oxygen interstitial (O_i) in low-density amorphous InGaZnO4, density 4.75 g/cc, site forming a peroxide in charge state 0, one O bonded to two Ga (1.90 and 1.95 Å), the other to Zn (2.07 Å) and In (2.33 Å); r2SCAN (remark: a learned potential made the glass; not checked against measurements, and a related check on crystals missed; the RPA puts such levels lower in energy; one site in one model); (0/2−) level's depth below the conduction band minimum 0.87 eV
molecular O2 trapped interstitially in an amorphous In/Ga/Zn oxide, In:Ga:Zn = 1:2:1, site: beside a void, form at q = 0: triplet O2, metal bonds: none on the first O, Zn at 2.32 Å on the second O; HSE06 (relaxed in HSE06) (remark: a learned potential made the glass; not checked against measurements, and a related check on crystals missed; one site in one model); (0/2−) level's depth below the conduction band minimum 0.80 eV; (0/−) level's depth below the conduction band minimum 1.02 eV; (−/2−) level's depth below the conduction band minimum 0.59 eV
nitrogen incorporated in place of oxygen in an amorphous Ga-Zn-O network (Ga-to-Zn ratio of 1 to 5), oxygen position formerly bound to one gallium (1.82 Å) and three zinc atoms (1.94, 2.07, 2.11 Å); DD-PBE0 (remark: a learned potential made the glass; not checked against measurements, and a related check on crystals missed; a single hole may be bound too weakly; one site in one model; includes a lasting rearrangement of the glass); donor ionization energy (+/0) 1.16 eV; (0/−) level's depth below the conduction band minimum 1.62 eV; (+/0) level relative to the valence band maximum 2.47 eV; acceptor ionization energy (0/−) 2.01 eV
interstitial H in amorphous In-Zn oxide (In:Zn = 2:1), mean over samples; HSE06 (relaxed in HSE06) (remark: a learned potential made the glass; not checked against measurements; the RPA puts such levels lower in energy); Ec − E(+1/-1) between the ground-state sites of the two charge states (q = -1: hydride only) -1.22 eV
interstitial H in amorphous In-Ga-Zn-O with an In:Ga:Zn atomic ratio of 2:1:1, structure 5, 171 atoms per cell; HSE06 (remark: a learned potential made the glass; not checked against measurements; the RPA puts such levels lower in energy); Ec − E(+1/-1) between the ground-state sites of the two charge states (q = -1: hydride only) -1.09 eV; (+1/-1) charge transition level below the conduction band minimum, between the most stable site of each charge state -0.74 eV
oxygen vacancy in amorphous In–Ga–Zn–O (In:Ga:Zn = 1:3:2), mean over samples; HISS (remark: a learned potential made the glass; not checked against measurements); (+2/0) charge transition level below the conduction band minimum, between the most stable site of each charge state 0.36 eV
N_O in amorphous In-Ga-Zn-O (In:Ga:Zn = 10:1:1), at an O site with original In–O bond lengths of 2.07, 2.10 and 2.16 Å; r2SCAN (remark: a learned potential made the glass; not checked against measurements, and a related check on crystals missed; a single hole may be bound too weakly; one site in one model; in a larger cell the conduction band may take its electrons); (0/−) level's depth below the conduction band minimum -0.59 eV; acceptor ionization energy (0/−) 1.69 eV